Compound & System & Theory & Remark & Isotropic ¹H hyperfine coupling (mean over 22 sites) [MHz] & Isotropic ¹H hyperfine coupling (lowest of 22 sites) [MHz] & Isotropic ¹H hyperfine coupling (highest of 22 sites) [MHz] & Scatter (1σ) of the isotropic ¹H hyperfine coupling (over 22 sites) [MHz] & Isotropic ¹H hyperfine coupling (mean over the 5 sites where it's bonded to 1 Ga) [MHz] & Isotropic ¹H hyperfine coupling (mean over the 3 sites where it's bonded to 2 In) [MHz] \\
\hline
amorphous In-Ga-Zn oxide (In:Ga:Zn = 2:3:1) & H that isn't a hydroxyl's at an O vacancy holding one H (charge 0; with one electron trapped on metals) & HSE06 on r²SCAN geometries & not checked against measurements; a learned potential made the glass; such forms are almost never the stable ones; some sites may ionize in a larger cell; some sites aren't minima in HSE06; some sites have a separate and much higher structure than the next lower charge's & 67 & 4.0 & 343 & 91 & 23 & 149 \\